{"formula": "PbSi2S", "sg": "Cm", "case": "at 1.5 GPa", "xc": "DFT (LDA)", "atomic volume [Å³/atom]": 20.7}